Simulation summary

Compound & System & Theory & Remark & Initial-state O 1s binding energy relative to the average for oxygen in the defect-free film [eV] & O 1s BE shift (initial state only, same atom, defective minus pristine) [eV] \\
\hline
amorphous InGaZnO4 of low density (5.53 g/cm³) & O atom (bonded to 3 Ga; 2.76 Å from the defect) at an O vacancy holding one H (charge -1; as H on metal; the missing O was bonded to 1 In, 1 Ga and 2 Zn; nearest metals Zn at 1.9 Å, Ga at 1.9 Å, In at 2.3 Å, Zn at 2.4 Å and Ga at 3.5 Å) & DFT-r2SCAN & not checked against measurements; a learned potential made the glass; it may ionize in a larger cell; metals trap two of the electrons, and in HSE06 such forms are almost never as stable as charge +1; without the cell's charged background, about 0.2 eV higher per unit of positive charge; with the core hole its sign may differ & 0.16 & -0.04 \\